Computed values

r²SCAN+rVV10 predicts that the (10-11) surface of Mo3N2 in R-3m (9.8 Å film) has an electron work function of 4.55 eV. PBEsol gives Ca3Mg2In2(0 1 0) in Immm (10.0-Å-thick slab) an electron work function of 3.53 eV.